DFT results

hexagonal Al2Sr4Sb2Te3 [P6_3/mmc, no. 194] by r2SCAN+rVV10 -> average volume per atom 33.6 Å3/atom
alpha-NbO2 [I41/a], (100) surface by r²SCAN -> workfunction 3.89 eV